Within r²SCAN+rVV10, Cu₃K₃As₂ (space group R3̄m, no. 166) is found to have a pressure derivative of the average refractive index (dn/dP) of 46.59 10⁻³ per GPa, a max. stress optical coefficient (SOC) of 99.1 per TPa, a maximum acousto-optical figure of merit n⁶p²/(ρv³) for longitudinal sound waves of 206.61 10⁻¹⁵ s³/kg and a maximum Brillouin figure of merit n⁷p²/(ρv) of 1638.8 10⁻⁹ m² s/kg.
Within r²SCAN+rVV10, TiWO₁₀P₂ (space group P1, no. 1) is found to have a pressure derivative of the average refractive index (dn/dP) of 12.70 10⁻³ per GPa, a max. stress optical coefficient (SOC) of 16.74 per TPa, a maximum acousto-optical figure of merit n⁶p²/(ρv³) for longitudinal sound waves of 49.4 10⁻¹⁵ s³/kg and a maximum Brillouin figure of merit n⁷p²/(ρv) of 1046.6 10⁻⁹ m² s/kg.
Within r²SCAN, TiTl₂O₃ (space group P1̄, no. 2) is found to have a pressure derivative of the average refractive index (dn/dP) of 67.02 10⁻³ per GPa, a maximum acousto-optical figure of merit n⁶p²/(ρv³) for longitudinal sound waves of 216.06 10⁻¹⁵ s³/kg and a maximum Brillouin figure of merit n⁷p²/(ρv) of 2122.2 10⁻⁹ m² s/kg.
BeLiP (space group P6₃mc, no. 186) was studied in r²SCAN+rVV10, where its pressure derivative of the average refractive index (dn/dP) equals 2.54 10⁻³ per GPa, its max. stress optical coefficient (SOC) equals 21.84 per TPa, its maximum acousto-optical figure of merit n⁶p²/(ρv³) for longitudinal sound waves equals 9.17 10⁻¹⁵ s³/kg and its maximum Brillouin figure of merit n⁷p²/(ρv) equals 910 10⁻⁹ m² s/kg.
Within r²SCAN+rVV10, BiCa₃Cl₃ (space group Pm3̄m, no. 221) is found to have a pressure derivative of the average refractive index (dn/dP) of 16.23 10⁻³ per GPa, a max. stress optical coefficient (SOC) of 23.4 per TPa and a maximum acousto-optical figure of merit n⁶p²/(ρv³) for longitudinal sound waves of 13.72 10⁻¹⁵ s³/kg.
Within r²SCAN+rVV10, AlNaTe₂ (space group Fdd2, no. 43) is found to have a pressure derivative of the average refractive index (dn/dP) of 69.66 10⁻³ per GPa, a max. stress optical coefficient (SOC) of 66.4 per TPa, a maximum acousto-optical figure of merit n⁶p²/(ρv³) for longitudinal sound waves of 99.07 10⁻¹⁵ s³/kg and a maximum Brillouin figure of merit n⁷p²/(ρv) of 1309.3 10⁻⁹ m² s/kg.
Within r²SCAN+rVV10, perovskite MgKH₃ is found to have a pressure derivative of the average refractive index (dn/dP) of 2.48 10⁻³ per GPa, a max. stress optical coefficient (SOC) of 9.4 per TPa, a maximum acousto-optical figure of merit n⁶p²/(ρv³) for longitudinal sound waves of 0.60 10⁻¹⁵ s³/kg and a maximum Brillouin figure of merit n⁷p²/(ρv) of 45.3 10⁻⁹ m² s/kg.
KInTe2 (space group I4/mcm) was studied in r²SCAN+rVV10, where its pressure derivative of the average refractive index (dn/dP) equals 64.83 10⁻³ per GPa, its max. stress optical coefficient (SOC) equals 46.5 per TPa, its maximum acousto-optical figure of merit n⁶p²/(ρv³) for longitudinal sound waves equals 114.93 10⁻¹⁵ s³/kg and its maximum Brillouin figure of merit n⁷p²/(ρv) equals 2026.1 10⁻⁹ m² s/kg.
Within r²SCAN+rVV10, SnCs₂Cl₄ (space group Aea2, no. 41) is found to have a pressure derivative of the average refractive index (dn/dP) of 54.20 10⁻³ per GPa, a max. stress optical coefficient (SOC) of 69.12 per TPa, a maximum acousto-optical figure of merit n⁶p²/(ρv³) for longitudinal sound waves of 220.1 10⁻¹⁵ s³/kg and a maximum Brillouin figure of merit n⁷p²/(ρv) of 1516.8 10⁻⁹ m² s/kg.
Cs2TeSeS (space group Cc) was studied in r²SCAN+rVV10, where its pressure derivative of the average refractive index (dn/dP) equals 129.97 10⁻³ per GPa, its max. stress optical coefficient (SOC) equals 164.54 per TPa, its maximum acousto-optical figure of merit n⁶p²/(ρv³) for longitudinal sound waves equals 1460.9 10⁻¹⁵ s³/kg and its maximum Brillouin figure of merit n⁷p²/(ρv) equals 9597.2 10⁻⁹ m² s/kg.
laurionite-type BaOHI was studied in r²SCAN+rVV10, where its pressure derivative of the average refractive index (dn/dP) equals 24.91 10⁻³ per GPa, its max. stress optical coefficient (SOC) equals 10.76 per TPa, its maximum acousto-optical figure of merit n⁶p²/(ρv³) for longitudinal sound waves equals 25.6 10⁻¹⁵ s³/kg and its maximum Brillouin figure of merit n⁷p²/(ρv) equals 302.4 10⁻⁹ m² s/kg.
Within GGA-PBEsol, KI5O13 (space group C2) is found to have a pressure derivative of the average refractive index (dn/dP) of 57.53 10⁻³ per GPa, a max. stress optical coefficient (SOC) of 51.35 per TPa, a maximum acousto-optical figure of merit n⁶p²/(ρv³) for longitudinal sound waves of 125.65 10⁻¹⁵ s³/kg and a maximum Brillouin figure of merit n⁷p²/(ρv) of 1954.2 10⁻⁹ m² s/kg.
Within r²SCAN+rVV10, rhombohedral TiBaO₃ (space group R3m, no. 160) is found to have a pressure derivative of the average refractive index (dn/dP) of 13.24 10⁻³ per GPa, a max. stress optical coefficient (SOC) of 79.5 per TPa, a maximum acousto-optical figure of merit n⁶p²/(ρv³) for longitudinal sound waves of 30.96 10⁻¹⁵ s³/kg and a maximum Brillouin figure of merit n⁷p²/(ρv) of 1276 10⁻⁹ m² s/kg.
BiRaO₂Br (space group Cmcm, no. 63) was studied in r²SCAN+rVV10, where its pressure derivative of the average refractive index (dn/dP) equals 20.96 10⁻³ per GPa, its max. stress optical coefficient (SOC) equals 16.64 per TPa, its maximum acousto-optical figure of merit n⁶p²/(ρv³) for longitudinal sound waves equals 32.5 10⁻¹⁵ s³/kg and its maximum Brillouin figure of merit n⁷p²/(ρv) equals 362.3 10⁻⁹ m² s/kg.
AuCs₂N₃ (space group P4/mbm, no. 127) was studied in r²SCAN+rVV10, where its pressure derivative of the average refractive index (dn/dP) equals 41.74 10⁻³ per GPa, its max. stress optical coefficient (SOC) equals 19.76 per TPa, its maximum acousto-optical figure of merit n⁶p²/(ρv³) for longitudinal sound waves equals 60.79 10⁻¹⁵ s³/kg and its maximum Brillouin figure of merit n⁷p²/(ρv) equals 525 10⁻⁹ m² s/kg.
Within r²SCAN+rVV10, BiSrO₂Br (space group Cmcm, no. 63) is found to have a pressure derivative of the average refractive index (dn/dP) of 16.68 10⁻³ per GPa, a max. stress optical coefficient (SOC) of 8.4 per TPa, a maximum acousto-optical figure of merit n⁶p²/(ρv³) for longitudinal sound waves of 22 10⁻¹⁵ s³/kg and a maximum Brillouin figure of merit n⁷p²/(ρv) of 340.7 10⁻⁹ m² s/kg.
Within r²SCAN+rVV10, Al₂HgS₄ (space group I4̄, no. 82) is found to have a pressure derivative of the average refractive index (dn/dP) of 12.20 10⁻³ per GPa, a max. stress optical coefficient (SOC) of 26.62 per TPa and a maximum acousto-optical figure of merit n⁶p²/(ρv³) for longitudinal sound waves of 12.9 10⁻¹⁵ s³/kg.
Within r²SCAN+rVV10, LaSI (space group Pbca, no. 61) is found to have a pressure derivative of the average refractive index (dn/dP) of 24.06 10⁻³ per GPa, a max. stress optical coefficient (SOC) of 19.93 per TPa, a maximum acousto-optical figure of merit n⁶p²/(ρv³) for longitudinal sound waves of 44.91 10⁻¹⁵ s³/kg and a maximum Brillouin figure of merit n⁷p²/(ρv) of 695 10⁻⁹ m² s/kg.
PdHgF₆ (space group R3̄, no. 148) was studied in r²SCAN+rVV10, where its pressure derivative of the average refractive index (dn/dP) equals 7.96 10⁻³ per GPa, its max. stress optical coefficient (SOC) equals 81.98 per TPa, its maximum acousto-optical figure of merit n⁶p²/(ρv³) for longitudinal sound waves equals 16.23 10⁻¹⁵ s³/kg and its maximum Brillouin figure of merit n⁷p²/(ρv) equals 235 10⁻⁹ m² s/kg.
cubic K2SiH6 (space group Fm-3m) was studied in r²SCAN+rVV10, where its pressure derivative of the average refractive index (dn/dP) equals 18.70 10⁻³ per GPa, its max. stress optical coefficient (SOC) equals 8.3 per TPa, its maximum acousto-optical figure of merit n⁶p²/(ρv³) for longitudinal sound waves equals 5.11 10⁻¹⁵ s³/kg and its maximum Brillouin figure of merit n⁷p²/(ρv) equals 201.2 10⁻⁹ m² s/kg.
Within r²SCAN+rVV10, K2ZnMo2O8·2H2O (space group P-1) is found to have a pressure derivative of the average refractive index (dn/dP) of 18.08 10⁻³ per GPa, a max. stress optical coefficient (SOC) of 6.46 per TPa, a maximum acousto-optical figure of merit n⁶p²/(ρv³) for longitudinal sound waves of 13.2 10⁻¹⁵ s³/kg and a maximum Brillouin figure of merit n⁷p²/(ρv) of 227.1 10⁻⁹ m² s/kg.
Within r²SCAN+rVV10, SnCs₂Br₆ (space group P3̄m1, no. 164) is found to have a pressure derivative of the average refractive index (dn/dP) of 56.93 10⁻³ per GPa, a max. stress optical coefficient (SOC) of 36.3 per TPa, a maximum acousto-optical figure of merit n⁶p²/(ρv³) for longitudinal sound waves of 103.63 10⁻¹⁵ s³/kg and a maximum Brillouin figure of merit n⁷p²/(ρv) of 662.6 10⁻⁹ m² s/kg.
SnBaP₂S₆ (space group P2₁, no. 4) was studied in r²SCAN+rVV10, where its pressure derivative of the average refractive index (dn/dP) equals 66.50 10⁻³ per GPa, its max. stress optical coefficient (SOC) equals 19 per TPa, its maximum acousto-optical figure of merit n⁶p²/(ρv³) for longitudinal sound waves equals 167.94 10⁻¹⁵ s³/kg and its maximum Brillouin figure of merit n⁷p²/(ρv) equals 3254 10⁻⁹ m² s/kg.
Within r²SCAN+rVV10, RbGeH₃ (space group Cm, no. 8) is found to have a pressure derivative of the average refractive index (dn/dP) of 71.88 10⁻³ per GPa, a maximum acousto-optical figure of merit n⁶p²/(ρv³) for longitudinal sound waves of 180.49 10⁻¹⁵ s³/kg and a maximum Brillouin figure of merit n⁷p²/(ρv) of 833.2 10⁻⁹ m² s/kg.
CsH (space group Pm3̄m, no. 221) was studied in r²SCAN+rVV10, where its pressure derivative of the average refractive index (dn/dP) equals 34.60 10⁻³ per GPa, its max. stress optical coefficient (SOC) equals 6.7 per TPa, its maximum acousto-optical figure of merit n⁶p²/(ρv³) for longitudinal sound waves equals 20.87 10⁻¹⁵ s³/kg and its maximum Brillouin figure of merit n⁷p²/(ρv) equals 276.6 10⁻⁹ m² s/kg.
Na₆MgCH₄Cl₈ (space group F4̄3m, no. 216) was studied in r²SCAN, where its pressure derivative of the average refractive index (dn/dP) equals 12.30 10⁻³ per GPa, its max. stress optical coefficient (SOC) equals 2.78 per TPa, its maximum acousto-optical figure of merit n⁶p²/(ρv³) for longitudinal sound waves equals 2.71 10⁻¹⁵ s³/kg and its maximum Brillouin figure of merit n⁷p²/(ρv) equals 77.0 10⁻⁹ m² s/kg.
Within r²SCAN, CsSi4(SeH)3Se7 (space group R3) is found to have a pressure derivative of the average refractive index (dn/dP) of 145.82 10⁻³ per GPa, a max. stress optical coefficient (SOC) of 96.86 per TPa, a maximum acousto-optical figure of merit n⁶p²/(ρv³) for longitudinal sound waves of 379.89 10⁻¹⁵ s³/kg and a maximum Brillouin figure of merit n⁷p²/(ρv) of 1479.3 10⁻⁹ m² s/kg.
Within r²SCAN+rVV10, PtK₂Br₆ (space group I4/m, no. 87) is found to have a pressure derivative of the average refractive index (dn/dP) of 83.61 10⁻³ per GPa, a max. stress optical coefficient (SOC) of 90.4 per TPa, a maximum acousto-optical figure of merit n⁶p²/(ρv³) for longitudinal sound waves of 430.74 10⁻¹⁵ s³/kg and a maximum Brillouin figure of merit n⁷p²/(ρv) of 3464.1 10⁻⁹ m² s/kg.
CdOHF (space group Pmn2₁, no. 31) was studied in r²SCAN, where its pressure derivative of the average refractive index (dn/dP) equals 1.36 10⁻³ per GPa, its max. stress optical coefficient (SOC) equals 8.2 per TPa and its maximum acousto-optical figure of merit n⁶p²/(ρv³) for longitudinal sound waves equals 0.61 10⁻¹⁵ s³/kg.
rutile-type ZrO₂ was studied in r²SCAN+rVV10, where its pressure derivative of the average refractive index (dn/dP) equals -0.08 10⁻³ per GPa, its max. stress optical coefficient (SOC) equals 14.5 per TPa, its maximum acousto-optical figure of merit n⁶p²/(ρv³) for longitudinal sound waves equals 0.99 10⁻¹⁵ s³/kg and its maximum Brillouin figure of merit n⁷p²/(ρv) equals 102.9 10⁻⁹ m² s/kg.
Within r²SCAN+rVV10, Ag₂Tl₂SiS₄ (space group Ibam, no. 72) is found to have a pressure derivative of the average refractive index (dn/dP) of 38.81 10⁻³ per GPa, a max. stress optical coefficient (SOC) of 62.07 per TPa, a maximum acousto-optical figure of merit n⁶p²/(ρv³) for longitudinal sound waves of 81.26 10⁻¹⁵ s³/kg and a maximum Brillouin figure of merit n⁷p²/(ρv) of 1915 10⁻⁹ m² s/kg.
Within r²SCAN+rVV10, Cs₂GeTeSe₂ (space group C2/m, no. 12) is found to have a pressure derivative of the average refractive index (dn/dP) of 93.78 10⁻³ per GPa, a max. stress optical coefficient (SOC) of 180 per TPa, a maximum acousto-optical figure of merit n⁶p²/(ρv³) for longitudinal sound waves of 629.66 10⁻¹⁵ s³/kg and a maximum Brillouin figure of merit n⁷p²/(ρv) of 1350.6 10⁻⁹ m² s/kg.